When hexagonal CuNbS2 [P6_3/mmc] is calculated with r2SCAN meta-GGA, the crystal density is 5.92 g/cm3 and the cohesive energy is 4.93 eV/atom.
When GaSeBr (phase not stated) is measured, the density is 3.96 g/cm³. When monoclinic GaSeBr [P2_1/c] is calculated with rev-vdW-DF2, the crystal density is 4.52 g/cm3 and the E_compound − E_competing phases is -31 meV/atom.
When La3HfBi5 [P63/mcm] is calculated with r2SCAN+rVV10, the crystal density is 10.04 g/cm3, the E_compound − E_competing phases is -50 meV/atom, the cohesive energy is 4.56 eV/atom and the D(E_F) is 0.34 per eV per atom.
When trigonal LaMgCuSb2 [P3m1] is calculated with r2SCAN meta-GGA, the crystal density is 5.78 g/cm3, the E_compound − E_competing phases is 65 meV/atom and the cohesive energy is 3.68 eV/atom.
When trigonal Sr2MgH6 [P-3m1] is calculated with r2SCAN+rVV10, the crystal density is 3.18 g/cm3, the E_compound − E_competing phases is -1 meV/atom and the cohesive energy is 2.76 eV/atom.
We ran r2SCAN meta-GGA on tetragonal CsRuIrAs2 [I-4m2] and found that its crystal density is 7.86 g/cm3, its E_compound − E_competing phases is -56 meV/atom, its cohesive energy is 4.55 eV/atom and its D(E_F) is 0.22 per eV per atom.
We ran r2SCAN meta-GGA on NbAsP [C2/m] and found that its crystal density is 6.38 g/cm3, its E_compound − E_competing phases is 63 meV/atom, its cohesive energy is 4.89 eV/atom and its D(E_F) is 0.04 per eV per atom.
When tetragonal TiWS [P4/nmm] is calculated with r2SCAN meta-GGA, the crystal density is 8.89 g/cm3, the cohesive energy is 6.14 eV/atom and the D(E_F) is 0.508 per eV per atom.
When orthorhombic LiB2CN [Pmma] is calculated with r2SCAN+rVV10, the crystal density is 2.13 g/cm3 and the cohesive energy is 6.12 eV/atom.
When cubic cesium auride oxide (Cs3AuO) [Pm-3m] is calculated with r2SCAN+rVV10, the crystal density is 5.45 g/cm3, the E_compound − E_competing phases is 90 meV/atom and the cohesive energy is 2.58 eV/atom.
When TiBeB [P-6m2] is calculated with r2SCAN+rVV10, the crystal density is 3.87 g/cm3, the E_compound − E_competing phases is 102 meV/atom, the cohesive energy is 5.62 eV/atom and the D(E_F) is 0.34 per eV per atom.
We ran DFT (PBEsol) on hexagonal CaZnC3 [P6/mmm] and found that its crystal density is 3.46 g/cm3 and its D(E_F) is 0.42 per eV per atom.
We ran r2SCAN meta-GGA on Tl2Ga2Sb2O7 [P-3m1] and found that its crystal density is 6.15 g/cm3, its E_compound − E_competing phases is 19 meV/atom and its cohesive energy is 4.20 eV/atom.
When monoclinic lithium scandium tetrafluoride (LiScF4) [P2/c] is calculated with r2SCAN meta-GGA, the crystal density is 3.16 g/cm3 and the cohesive energy is 5.40 eV/atom.
When monoclinic LiI3 [C2] is calculated with r2SCAN+D4, the crystal density is 4.18 g/cm3.
When Cs2SrSb2O7 [C2/c] is calculated with r2SCAN meta-GGA, the crystal density is 4.76 g/cm3 and the cohesive energy is 4.23 eV/atom.
When wurtz-stannite Li2CdGeO4 is calculated with DFT (PBE), the crystal density is 4.50 g/cm3, the E_compound − E_competing phases is -36 meV/atom and the cohesive energy is 4.29 eV/atom.
We ran r2SCAN meta-GGA on cubic ScPd [Pm-3m] and found that its crystal density is 7.03 g/cm3, its E_compound − E_competing phases is -67 meV/atom, its cohesive energy is 4.97 eV/atom and its D(E_F) is 0.60 per eV per atom.
When monoclinic CaSc2S4 [C2/m] is calculated with r2SCAN meta-GGA, the crystal density is 2.68 g/cm3, the E_compound − E_competing phases is 34 meV/atom and the cohesive energy is 5.38 eV/atom.
We ran r2SCAN meta-GGA on monoclinic In3GaSn [P2_1/m] and found that its crystal density is 7.00 g/cm3, its E_compound − E_competing phases is 69 meV/atom, its cohesive energy is 2.59 eV/atom and its D(E_F) is 0.45 per eV per atom.
We ran r2SCAN meta-GGA on Sr4NiPdAg2 [P-6m2] and found that its crystal density is 4.45 g/cm3, its cohesive energy is 2.91 eV/atom and its D(E_F) is 0.701 per eV per atom.
We ran r2SCAN+rVV10 on rhombohedral (HF)3(NF3) [R3] and found that its crystal density is 1.95 g/cm3, its E_compound − E_competing phases is 54 meV/atom and its cohesive energy is 2.89 eV/atom.
We ran r2SCAN meta-GGA on Sr8TiSn3O16 [Immm] and found that its crystal density is 5.56 g/cm3, its E_compound − E_competing phases is 7 meV/atom and its cohesive energy is 5.46 eV/atom.
We ran r2SCAN+rVV10 on orthorhombic LiTe [Imm2] and found that its crystal density is 4.34 g/cm3, its cohesive energy is 2.85 eV/atom and its D(E_F) is 0.21 per eV per atom.